DFT results

formula; symmetry; system; functional; mean relative phonon linewidth at 300 K (BTE, r2SCAN) [%]; coherence fraction κC/(κP + κC) at 300 K from r2SCAN BTE calculations [%]
monoclinic Y6GaTe3Se2; C2/m, No. 12; temperature: 300; Boltzmann equation in r2SCAN+rVV10; 0.65; 3.25